Simulation summary

r2SCAN+rVV10 run on PdAg₂Br₂Cl₂ (space group Cmce) finished: hole mass (along c) = 0.81 m_e, hole mass (along a) = 0.87 m_e, hole mass (along b) = 1.1 m_e
DFT-r2SCAN run on SrPdPtGa2 (space group P4/nmm) finished: electrons per atom (filled shells, Ga 4p) = 2.2, band centre from the Fermi level (filled shells, Ga 4p) = -3.03 eV
DFT-r2SCAN run on zirconium titanium tantalum nitride (Zr₃Ti₂TaN₆) (space group C2/m) finished: nearest neighbours (Ti–N) = 2.16 Å, nearest neighbours (Ta–N) = 2.18 Å, nearest neighbours (Zr–N) = 2.25 Å
r2SCAN+U run on Li4FeSbO6 (space group C2) finished: hole mass (at 10° from the normal to the ab plane) = 4.6 m_e, hole mass (along b) = 4.8 m_e, hole mass (at 10° from a) = 9.0 m_e